Calculated properties

Task: estimate the PBEsol result for the (110) surface of 3C-SiC [F-43m] (6.2 Å film, hydrogen-capped).
Answer: surface energy relative to the bulk and H2 molecules -0.043 J/m²

Task: estimate the rSCAN result for the (001) surface of diamond-cubic Ge [Fd-3m] (21.3 Å film, hydrogen-capped) (remark: doubtful: it includes the strain energy of another functional's geometry).
Answer: surface energy relative to the bulk and H2 molecules 0.630 J/m²

Q: What does PET-OMAD-S+D3(BJ) (machine-learned potential) give for the (100) surface of Ge2Si [Pmn21] (7.8 Å film, hydrogen-capped)?
A: The surface energy relative to the bulk and H2 molecules is 0.473 J/m².

Q: What does PBE give for the (111) surface of diamond cubic Si [Fd-3m] (6.3 Å film, hydrogen-capped)?
A: The surface energy relative to the bulk and H2 molecules is 0.087 J/m².

Q: What does PBE give for a (112̄0)-oriented surface of SnSi₂Ge₃ [No. 156] (H-terminated 4.1 Å slab) (remark: doubtful: it includes the strain energy of another functional's geometry)?
A: The surface energy relative to the bulk and H2 molecules is 0.227 J/m².

Task: estimate the PW91 result for a (112̄0)-oriented surface of ordered Si₀.₅Ge₀.₅ [No. 166] (H-terminated 7.9 Å slab).
Answer: surface energy relative to the bulk and H2 molecules 0.222 J/m²

Task: estimate the LDA result for the (101) surface of bct C [I4/mmm] (4.3 Å film, hydrogen-capped).
Answer: surface energy relative to the bulk and H2 molecules -0.730 J/m²

Q: What does PBE give for a (001)-oriented surface of ordered Sn₀.₅Ge₀.₂₅Si₀.₂₅ [No. 12] (H-terminated 15.0 Å slab)?
A: The surface energy relative to the bulk and H2 molecules is 0.699 J/m².

Q: What does PBEsol give for the (110) surface of alpha-Sn [Fd-3m] (6.9 Å film, hydrogen-capped)?
A: The surface energy relative to the bulk and H2 molecules is 0.468 J/m².

Q: What does PET-OMAD-S (machine-learned potential) give for a (110)-oriented surface of zinc-blende Sn₀.₅Ge₀.₅ (H-terminated 4.3 Å slab)?
A: The surface energy relative to the bulk and H2 molecules is 0.402 J/m².